First-principles data

compound & case & method & remark & 0 K thermochemical limit for the reaction [eV] \\
\hline
gas-phase dissociative electron attachment e⁻ + Ti(NEt2)2 → Ti(NEt2) + NEt2⁻ & - & B2GP-PLYP-D3(BJ)//ωB97X-D3(BJ) & not checked against measurements; a ground state's spin is unsure; an electronic state is unsure & 2.98 \\
e + CHFBrI → F + CHBrI+ + 2e (dissociative ionization, gas phase) & - & B2GP-PLYP-D3(BJ)//ωB97X-D3(BJ) & this method's mean absolute error is over its lab check's limit & 12.27 \\
the gas-phase dissociative electron attachment e⁻ + GaH2Et → GaH2 + C2H5⁻ & - & B2GP-PLYP-D3(BJ)//ωB97X-D3(BJ) & not checked against measurements & 3.33 \\
gas-phase dissociative ionization e⁻ + SnCpCl3 → SnCpCl2 + Cl⁺ + 2 e⁻ & - & ωB97M-V//ωB97X-D3(BJ) & not checked against measurements & 16.64 \\
the gas-phase ion-pair formation e⁻ + Sn(OMe) → Sn⁺ + OCH3⁻ + e⁻ & - & ωB97M-V//ωB97X-D3(BJ) & not checked against measurements & 8.66 \\
gas-phase ion-pair formation e⁻ + SeMe → Se⁻ + CH3⁺ + e⁻ & - & B2GP-PLYP-D3(BJ)//ωB97X-D3(BJ) & not checked against measurements & 10.45 \\
the gas-phase dissociative ionization e⁻ + CuI → Cu + I⁺ + 2 e⁻ & - & r²SCAN-D4//ωB97X-D3(BJ) & not checked against measurements; includes a large, rough spin-orbit shift & 13.23 \\
the gas-phase dissociative ionization e⁻ + AlMeEt → AlEt⁺ + CH3 + 2 e⁻ & - & PBE0-D3(BJ)//ωB97X-D3(BJ) & not checked against measurements & 9.35 \\
the gas-phase dissociative electron attachment e⁻ + TaF2(NH2) → TaF2⁻ + NH2 & - & r²SCAN-D4//ωB97X-D3(BJ) & not checked against measurements; a ground state's spin is unsure & 3.21 \\
gas-phase dissociative ionization e⁻ + ZnCp → Zn + Cp⁺ + 2 e⁻ & - & r²SCAN-D4//ωB97X-D3(BJ) & not checked against measurements & 8.97 \\
the gas-phase dissociative electron attachment e⁻ + Al(iBu)3 → Al(iBu)2 + iBu⁻ & - & PBE0-D3(BJ)//ωB97X-D3(BJ) & not checked against measurements & 3.29 \\
gas-phase dissociative electron attachment e⁻ + Rh(EtCp)(CO)2 → Rh(CO)2 + EtCp⁻ & - & PBE0-D3(BJ)//ωB97X-D3(BJ) & not checked against measurements & 2.06 \\
gas-phase dissociative ionization e⁻ + Zr(vinyl)4 → Zr(vinyl)3 + C2H3⁺ + 2 e⁻ & - & r²SCAN-D4//ωB97X-D3(BJ) & not checked against measurements & 11.76 \\
the gas-phase dissociative ionization e⁻ + Al(O)Me → AlMe + O⁺ + 2 e⁻ & - & CCSD(T)//ωB97X-D3(BJ) & not checked against measurements & 18.70 \\
the gas-phase dissociative ionization e⁻ + Hf(MeCp)2Me(OMe) → Hf(MeCp)2Me⁺ + OCH3 + 2 e⁻ & - & ωB97M-V//ωB97X-D3(BJ) & not checked against measurements & 10.03 \\
the gas-phase dissociative electron attachment e⁻ + SnMeCl → SnCl⁻ + CH3 & - & B2GP-PLYP-D3(BJ)//ωB97X-D3(BJ) & not checked against measurements & 1.03 \\
gas-phase dissociative electron attachment e⁻ + WF6(NMe3) → WF5(NMe3) + F⁻ & - & PBE0-D3(BJ)//ωB97X-D3(BJ) & not checked against measurements & 0.50 \\
gas-phase dissociative electron attachment e⁻ + IrCp(CO)(NMe3) → IrCp(NMe3)⁻ (rearranged) + CO & - & PBE0-D3(BJ)//ωB97X-D3(BJ) & not checked against measurements & 2.86 \\
dissociative attachment process e + SeF$_3$ → F⁻ + SeF$_2$ in the gas phase & - & ωB97M-V//ωB97X-D3(BJ) & not checked against measurements & -0.68 \\
gas-phase dissociative electron attachment e⁻ + Mg(NMe2)(OH) → Mg(NMe2) + OH⁻ & - & ωB97M-V//ωB97X-D3(BJ) & not checked against measurements & 3.01 \\
dissociative electron attachment to gas-phase LaO(OH) forming OH⁻ and LaO & - & ωB97M-V//ωB97X-D3(BJ) & not checked against measurements & 3.09 \\
gas-phase dissociative electron attachment e⁻ + MeNH2 → CH2NH2⁻ + H & parent molecule: methylamine & B2GP-PLYP-D3(BJ)//ωB97X-D3(BJ) & not checked against measurements & 4.46 \\
gas-phase ion-pair formation e⁻ + ZrPhCl3 → ZrCl3⁻ + Ph⁺ + e⁻ & - & r²SCAN-D4//ωB97X-D3(BJ) & not checked against measurements; a ground state's spin is unsure & 10.21 \\
gas-phase dissociative ionization e⁻ + Nb(vinyl)Cl4 → NbCl4⁺ + C2H3 + 2 e⁻ & - & PBE0-D3(BJ)//ωB97X-D3(BJ) & not checked against measurements & 9.74 \\
dissociative attachment process e + MgCl(SH) → Cl⁻ + Mg(SH) in the gas phase & - & ωB97M-V//ωB97X-D3(BJ) & not checked against measurements & 1.25 \\
the gas-phase dissociative electron attachment e⁻ + Sb(CF3)2 → Sb(CF3) + CF3⁻ & - & B2GP-PLYP-D3(BJ)//ωB97X-D3(BJ) & not checked against measurements & 0.44 \\
electron-induced dipolar dissociation of gaseous CH$_2$FO into O⁻ and CH$_2$F⁺ & parent molecule: fluoromethoxy radical & PBE0-D3(BJ)//ωB97X-D3(BJ) & not checked against measurements & 12.21 \\
gas-phase dissociative ionization e⁻ + Ti(MeCp)F3 → Ti(MeCp)F2⁺ + F + 2 e⁻ & - & ωB97M-V//ωB97X-D3(BJ) & not checked against measurements & 12.88 \\
the gas-phase dissociative electron attachment e⁻ + SiPh(OMe)3 → SiPh(OMe)2⁻ + OCH3 & - & B2GP-PLYP-D3(BJ)//ωB97X-D3(BJ) & not checked against measurements & 3.88 \\
the gas-phase dissociative electron attachment e⁻ + MoFCl → MoF + Cl⁻ & - & B2GP-PLYP-D3(BJ)//ωB97X-D3(BJ) & not checked against measurements & 0.60 \\
e + SiH$_2$(SH) → SH + SiH$_2$+ + 2e (dissociative ionization, gas phase) & - & r²SCAN-D4//ωB97X-D3(BJ) & not checked against measurements & 12.04 \\
gas-phase dissociative electron attachment e⁻ + SnF(dmamp) → SnF + dmamp⁻ & dmamp: 1-dimethylamino-2-methyl-2-propoxo & B2GP-PLYP-D3(BJ)//ωB97X-D3(BJ) & not checked against measurements & 2.51 \\